Si-rich hydrogenated amorphous silicon nitride (a-SiN:H, 13 at.% H, Si52N56H16 supercell), reaction Si-N + NH3 → Si-NH2 + H-N of one molecule with one Si-N bond, at one 1.75 Å bond picked for a low transition state, with the attacked Si bonded to 3 N and 1 Si, and the leaving N to 1 H and 2 Si at angles of 109° and 123° to the bond by r2SCAN+rVV10 (remark: the glass is a bond-switching model; the attacked bond doesn't fully break) => ZPE correction to the TS energy (relative to the gas-phase molecule and the empty glass) 0.00 eV, zero-point energy correction to the reaction energy (relative to the free gas and the empty glass) 0.13 eV
a-Si2N2O, reaction Si-N + H2O → Si-OH + H-N of one molecule with one Si-N bond, one typical site, r(Si–N) = 1.75 Å, CN of attacked Si = 1 O + 3 N, CN of leaving N = 3 Si, θ(Si–N–Si) = 87°, 134° from the reacting bond by r2SCAN+rVV10 (remark: a learned potential made the glass; the attacked bond doesn't fully break) => ZPE correction to the TS energy (relative to the gas-phase molecule and the empty glass) 0.00 eV
glassy SiO_x at x = 1.5 (Si44O66 structural model), reaction Si-Si + HF → Si-F + H-Si of one molecule with one Si-Si bond, at one 2.34 Å bond picked as typical, with the attacked Si bonded to 2 O and 2 Si, and the leaving Si to 4 Si at angles of 96°, 97° and 104° to the bond by r2SCAN+rVV10 (remark: the glass is a bond-switching model; other bonds change too) => ZPE correction to the TS energy (relative to the gas-phase molecule and the empty glass) -0.06 eV
amorphous SiO2 with a free OH density of 1.4 nm⁻², etch step (*O)3SiF + HF(g) + HF(g) → (*O)2SiF2 + *OH + HF(g) (HF breaking the Si-O back bond, with a second HF as the proton's relay), reacting Si: initial d(Si-F) = 1.58 Å, d(Si-O) = 1.62, 1.64, 1.66 Å, 1.66 Å bond broken, 1.45 nm² supercell by r2SCAN+rVV10 (remark: one patch of a glass that a learned potential made; one site of one small amorphous model; the surface is metastable, as it has a lower form) => zero-point vibrational energy (ZPVE) contribution to the transition state energy relative to isolated reactants 0.07 eV, ZPE contribution to the overall reaction energy (reactants and products both separated) 0.11 eV
amorphous Ta2O5 film surface with an areal OH density of 4.7/nm², reaction O-H* + RuCp2 → O-Ru(C5H5)* + CpH (RuCp2 = bis(cyclopentadienyl)ruthenium), 1.27 nm² supercell by r2SCAN+rVV10 (remark: one patch of a glass that a learned potential made; the slab has a lower form) => zero-point correction to the TS energy referenced to the separated reactants 0.01 eV
phosphosilicate glass (P/Si molar ratio 0.125, simulated as Si32P4O74), reaction Si-O + HCl → Si-Cl + H-O of one molecule with one Si-O bond, representative scissile bond of 1.63 Å, attacked Si center 4-fold coordinated by O, departing O 2-fold by Si with a bond angle of 156° by r2SCAN+rVV10 (remark: the glass is a bond-switching model; the highest of 3 saddles; rough, as the saddle's unstable mode wasn't resolved; a higher saddle may lie on the way) => ZPE correction to the TS energy (relative to the gas-phase molecule and the empty glass) 0.12 eV
amorphous MgSiO3, reaction Mg-O + H2O → Mg-OH + H-O of one molecule with one Mg-O bond, at one 1.99 Å bond picked as typical, with the attacked Mg bonded to 5 O, and the leaving O to 1 Si and 2 Mg at angles of 121° and 145° to the bond by r2SCAN+rVV10 (remark: a learned potential made the glass; other bonds change too; rough, as the saddle's unstable mode wasn't resolved; the attacked bond doesn't fully break; the product is barely a minimum) => ZPE correction to the TS energy (relative to the gas-phase molecule and the empty glass) 0.11 eV
a-ZrSiO4, reaction Si-O + H2O → Si-OH + H-O of one molecule with one Si-O bond, local environment of one typical 1.64 Å bond: 4 O around the attacked Si, 1 Si and 2 Zr around the leaving O, whose remaining bonds make 113° and 132° with that bond by r2SCAN+rVV10 (remark: a learned potential made the glass; other bonds change too; the highest of 3 saddles; the H passes by way of another atom; a higher saddle may lie on the way) => ZPE correction to the TS energy (relative to the gas-phase molecule and the empty glass) 0.03 eV
a-Nb2O5, reaction Nb-O + H2O → Nb-OH + H-O of one molecule with one Nb-O bond, representative scissile bond of 2.05 Å, attacked Nb center 7-fold coordinated by O, departing O 2-fold by Nb with a bond angle of 110° by r2SCAN+rVV10 (remark: a learned potential made the glass; other bonds change too; the attacked bond doesn't fully break) => ZPE correction to the TS energy (relative to the gas-phase molecule and the empty glass) 0.01 eV, zero-point energy correction to the reaction energy (relative to the free gas and the empty glass) 0.09 eV
clean vicinal Si(001)-2×1 with rebonded SB steps, reaction GeH4(g) → GeH3* + H* (dissociative adsorption) at two neighbouring rebonded atoms at a step's foot (bare Si and bare Si), 4.73 nm² surface cell by r2SCAN+rVV10 (remark: the steps were kept buckled, though a level form with spins is lower in some methods) => zero-point vibrational energy (ZPVE) correction to the TS energy, relative to the separated reactants -0.02 eV
amorphous organosilicate dielectric (SiCOH) averaging 0.67 methyl groups per silicon atom (simulated as Si27C18O45H54), reaction Si-O + HF → Si-F + H-O of one molecule with one Si-O bond, representative scissile bond of 1.61 Å, attacked Si center 4-fold coordinated by O, departing O 2-fold by Si with a bond angle of 145° by r2SCAN+rVV10 (remark: the glass is a bond-switching model; the highest of 2 saddles) => ZPE correction to the TS energy (relative to the gas-phase molecule and the empty glass) 0.03 eV
hydrogenated a-Si containing 10 atomic percent hydrogen (represented by H12Si108), reaction Si-Si + NH3 → Si-NH2 + H-Si of one molecule with one Si-Si bond, at one 2.45 Å bond picked for a low product, with the attacked Si bonded to 1 H and 3 Si, and the leaving Si to 4 Si at angles of 109°, 119° and 122° to the bond by r2SCAN+rVV10 (remark: a learned potential made the glass; some cells of the glass have a lower form; the highest of 2 saddles; the energy may include a settling of the glass) => ZPE correction to the TS energy (relative to the gas-phase molecule and the empty glass) -0.05 eV
a-InGaZnO4, reaction Ga-O + H2 → Ga-H + H-O of one molecule with one Ga-O bond, Ga–O scission at a site chosen as representative, 2.01 Å bond, target Ga bound to 5 O, leaving-group O shared by 2 Ga and 2 Zn at 89°, 106° and 126° to the cleaved bond by r2SCAN+rVV10 (remark: a learned potential made the glass; other bonds change too; reducing the cations instead may be far more favourable) => ZPE correction to the TS energy (relative to the gas-phase molecule and the empty glass) 0.17 eV, zero-point energy correction to the reaction energy (relative to the free gas and the empty glass) 0.25 eV
TiN(111) terminated by a full O overlayer where the next N plane would sit, with one H per three O, reaction OH* + Hacac → acac* + H2O (Hacac = acetylacetone (enol)), 0.93 nm² supercell by r2SCAN+rVV10 => zero-point correction to the TS energy referenced to the separated reactants 0.02 eV
amorphous SiOCN with 11 at.% H (Si40O40N18C10H14 model), reaction Si-N + HF → Si-F + H-N of one molecule with one Si-N bond, for one 1.73 Å bond between the attacked Si (bound to 3 O, 1 N) and the leaving N (bound to 1 H, 2 Si, at 116° and 116° to the bond), selected for a low-energy transition state by r2SCAN+rVV10 (remark: the glass is a bond-switching model; the highest of 2 saddles) => ZPE correction to the TS energy (relative to the gas-phase molecule and the empty glass) 0.11 eV
amorphous TiO2 film surface with an areal OH density of 4.1/nm², reaction O-H* + Ru(EtCp)2 → O-Ru(EtCp)* + EtCpH (Ru(EtCp)2 = bis(ethylcyclopentadienyl)ruthenium), 1.46 nm² supercell by r2SCAN+rVV10 (remark: one patch of a glass that a learned potential made) => zero-point correction to the TS energy referenced to the separated reactants 0.02 eV
Cu2O(100) with 5.6 bridging OH per nm² (a model of copper's native oxide), reaction O-H* + Hf(NO3)4 → O-Hf(NO3)3* + HNO3, 1.43 nm² cell by r2SCAN+rVV10 => zero-point correction to the TS energy referenced to the separated reactants -0.04 eV
clean Si(001)-2x1, one subsurface Ga just under the site, reaction AsH3(g) → AsH2* + H* (dissociative adsorption) at the two atoms of one dimer (bare Si and bare Si), 2.36 nm² surface cell by r2SCAN+rVV10 => zero-point vibrational energy (ZPVE) correction to the TS energy, relative to the separated reactants -0.01 eV, zero-point correction to ΔE_rxn, from the separated reactants to the product 0.07 eV
borophosphosilicate glass (Si28B6P4O75, B:P:Si = 3:2:14), reaction Si-O + H2 → Si-H + H-O of one molecule with one Si-O bond, representative scissile bond of 1.62 Å, attacked Si center 4-fold coordinated by O, departing O 2-fold by Si with a bond angle of 143° by r2SCAN+rVV10 (remark: the glass is a bond-switching model; a higher saddle may lie on the way) => ZPE correction to the TS energy (relative to the gas-phase molecule and the empty glass) 0.14 eV
hydrogenated amorphous silicon carbonitride (SiCN:H) with 39% H (modelled as Si36N22C28H54), reaction Si-H + H2 → Si-H + H2 of one molecule with one Si-H bond, at one 1.48 Å bond picked for a low transition state, with the attacked Si bonded to 1 H and 3 C, and the leaving H to 1 Si by r2SCAN+rVV10 (remark: the glass is a bond-switching model; other bonds change too; the highest of 2 saddles; rough, as the saddle's unstable mode wasn't resolved) => ZPE correction to the TS energy (relative to the gas-phase molecule and the empty glass) 0.11 eV
a-CaMgSi2O6, reaction Si-O + H2O → Si-OH + H-O of one molecule with one Si-O bond, for one 1.61 Å Si–O bond chosen for a low-energy transition state, attacked Si bonded to 4 O, leaving O bonded to 1 Si and 3 Ca at 94°, 105° and 136° to that bond by r2SCAN+rVV10 (remark: a learned potential made the glass; other bonds change too; the highest of 2 saddles; the attacked bond doesn't fully break) => ZPE correction to the TS energy (relative to the gas-phase molecule and the empty glass) 0.11 eV
amorphous Al2O3 with 7.2 OH per nm², reaction C2H5O* + H2 → EtOH + H* at a full inhibitor layer of ethanol (bound by EtOH + OH* → C2H5O* + H2O; 5.4 per nm²), 1.11 nm² cell by r2SCAN+rVV10 (remark: one patch of a glass that a learned potential made; the reference surface relaxed to a lower form; the slab has a lower form) => zero-point correction to the TS energy referenced to the separated reactants 0.13 eV
hydrogenated amorphous silicon carbide (a-SiC:H, 42 at.% H, Si40C44H60 cell), reaction Si-C + H2 → Si-H + H-C of one molecule with one Si-C bond, attack on Si (linked to 1 H, 3 C) with C leaving (linked to 2 H, 2 Si, at 108°/111°/112° to the breaking bond), for one representative linkage of 1.88 Å by r2SCAN+rVV10 (remark: the glass is a bond-switching model; other bonds change too) => ZPE correction to the TS energy (relative to the gas-phase molecule and the empty glass) 0.10 eV
a-SrTiO3, reaction Sr-O + H2O → Sr-OH + H-O of one molecule with one Sr-O bond, at one 2.63 Å bond chosen for a low-lying TS, where the attacked Sr has 7 O neighbors and the leaving O has 1 Ti and 3 Sr, at 90°, 118° and 145° to the bond by r2SCAN+rVV10 (remark: a learned potential made the glass; other bonds change too; the attacked bond doesn't fully break) => ZPE correction to the TS energy (relative to the gas-phase molecule and the empty glass) 0.00 eV, zero-point energy correction to the reaction energy (relative to the free gas and the empty glass) 0.08 eV
amorphous SiBCN with 8 at.% H (Si28B24N54C8H10 model), reaction Si-C + H2O → Si-OH + H-C of one molecule with one Si-C bond, one representative site, d(Si–C) = 1.9 Å, attacked Si bound to 2 N + 2 C, leaving C to 2 B + 2 Si, ∠Si–C–X = 95°, 115°, 130° by r2SCAN+rVV10 (remark: the glass is a bond-switching model; other bonds change too; this glass's gap and easiest reactions may be those of defects; the attacked bond doesn't fully break) => ZPE correction to the TS energy (relative to the gas-phase molecule and the empty glass) 0.00 eV, zero-point energy correction to the reaction energy (relative to the free gas and the empty glass) 0.10 eV
a-HfO2, reaction Hf-O + H2 → Hf-H + H-O of one molecule with one Hf-O bond, attack on the Hf of an HfO7 unit at one 1.92 Å bond chosen for a low saddle point, leaving O shared by 2 Hf with a bridging angle of 113° by r2SCAN+rVV10 (remark: a learned potential made the glass; other bonds change too; the attacked bond doesn't fully break; a higher saddle may lie on the way) => ZPE correction to the TS energy (relative to the gas-phase molecule and the empty glass) 0.11 eV
amorphous LaAlO3, reaction La-O + H2O → La-OH + H-O of one molecule with one La-O bond, at one 2.5 Å bond picked for a low transition state, with the attacked La bonded to 6 O, and the leaving O to 1 Al and 3 La at angles of 91°, 111° and 141° to the bond by r2SCAN+rVV10 (remark: a learned potential made the glass; other bonds change too; the attacked bond doesn't fully break) => ZPE correction to the TS energy (relative to the gas-phase molecule and the empty glass) 0.00 eV, zero-point energy correction to the reaction energy (relative to the free gas and the empty glass) 0.09 eV
Si36F8O68 model of FSG (SiOF) containing 7 atom % F, reaction Si-O + HF → Si-F + H-O of one molecule with one Si-O bond, attack on the Si of an SiO4 unit at one 1.63 Å bond chosen for a low saddle point, leaving O shared by 2 Si with a bridging angle of 132° by r2SCAN+rVV10 (remark: the glass is a bond-switching model; the highest of 2 saddles) => ZPE correction to the TS energy (relative to the gas-phase molecule and the empty glass) -0.01 eV
otherwise H-covered 4H-SiC(0001) with bilayer steps, reaction SiH2(g) → SiH2* (addition to dangling bonds; the Si atom bridges the two sites) at two neighbouring atoms of a step's edge (bare C and bare C), 2.62 nm² cell by r2SCAN+rVV10 (remark: a structure isn't fully relaxed) => zero-point vibrational energy (ZPVE) correction to the TS energy, relative to the separated reactants 0.19 eV, zero-point correction to ΔE_rxn, from the separated reactants to the product 0.20 eV
amorphous Si36O75H6 cell representing SiO2 with one OH per six silicon atoms, reaction Si-OH + HCl → Si-Cl + H2O of one molecule with one Si-OH bond, reaction at Si in 4-fold O coordination, cleaving a representative 1.62 Å bond to O that links 1 H and 1 Si at an angle of 115° by r2SCAN+rVV10 (remark: the glass is a bond-switching model; rough, as the saddle's unstable mode wasn't resolved; leaves out any barrier to the bond's final parting) => ZPE correction to the TS energy (relative to the gas-phase molecule and the empty glass) 0.13 eV
hydroxylated m-ZrO2(-111) surface (4.5 bridging OH/nm²), reaction O-H* + Mo(MeCp)(CO)2(NO) → O-Mo(CO)2(NO)* + MeCpH (Mo(MeCp)(CO)2(NO) = dicarbonyl(methylcyclopentadienyl)(nitrosyl)molybdenum), 1.33 nm² supercell by r2SCAN+rVV10 => zero-point correction to the TS energy referenced to the separated reactants -0.11 eV
a-As2Se3, reaction As-As + H2O → As-OH + H-As of one molecule with one As-As bond, at one 2.57 Å bond picked for a low transition state and for a low product, with the attacked As bonded to 2 Se and 1 As, and the leaving As to 2 Se and 1 As at angles of 97° and 98° to the bond by r2SCAN+rVV10 (remark: a learned potential made the glass; a higher saddle may lie on the way) => ZPE correction to the TS energy (relative to the gas-phase molecule and the empty glass) -0.07 eV